With DFT (r2SCAN), we obtain for an In atom (bonded to 5 O at 2.09 to 2.22 Å) (the lower in coupling of 2 such) in amorphous InGaZnO4 of low density (4.75 g/cm³) (defect-free, quenched sample 2) (remark: such values missed their lab check, which had only other elements; a learned potential made the glass) a ¹¹⁵In quadrupolar coupling constant C_Q of -119 MHz and an EFG tensor asymmetry of 0.38.